Calculated properties

amorphous form of InGaZnO4, O atom (bonded to 2 In and 1 Zn at 1.91 to 2.08 Å), non-defective cell, melt-quench realization 3; r2SCAN with semicore states (remark: such values missed their lab check; a learned potential made the glass); quadrupole coupling C_Q of ¹⁷O: 5.88 MHz
amorphous In-Ga oxide (In:Ga = 1:5), O atom (bonded to 3 Ga; 2.67 Å from the defect) at interstitial H (charge -1; as H on metal; nearest metals Ga at 1.6 Å, Ga at 2.0 Å, Ga at 2.4 Å, In at 3.1 Å and Ga at 3.2 Å); r²SCAN (remark: such values missed their lab check; a learned potential made the glass; usually not the lowest form at this charge); quadrupole coupling C_Q of ¹⁷O: 5.83 MHz; field-gradient asymmetry η: 0.35
amorphous InZnO_x (In/Zn = 1/1), O atom (bonded to 1 In and 3 Zn; 2.95 Å from the defect) at an O vacancy (charge 0; the missing O was bonded to 1 In and 3 Zn; nearest metals In at 1.7 Å, Zn at 1.7 Å, Zn at 1.7 Å, Zn at 2.6 Å and Zn at 3.3 Å); HSE06 on r2SCAN geometries (remark: such values missed their lab check; a learned potential made the glass; the sign means little, as η is near 1); quadrupole coupling C_Q of ¹⁷O: 3.14 MHz
amorphous InGaO_x (In/Ga = 2/1), O atom (bonded to 3 In and 1 Ga; 2.16 Å from the defect) at interstitial H (charge -1; as H on metal; nearest metals In at 1.8 Å, In at 2.2 Å, Ga at 2.3 Å, In at 2.6 Å and Ga at 3.5 Å); LAK on r2SCAN geometries (remark: such values missed their lab check; a learned potential made the glass; usually not the lowest form at this charge); quadrupole coupling C_Q of ¹⁷O: -2.25 MHz